compound & system & method & remark & energy difference ΔE with respect to the polar phase [meV per 5-atom cell] \\
\hline
α-In$_{2}$Se$_{3}$-structured Ga$_{2}$S$_{3}$ single layer & at +2% biaxial strain, in a form with both metals fourfold, on the polar form's lattice & DFT-r2SCAN & not checked against measurements & 32.25 \\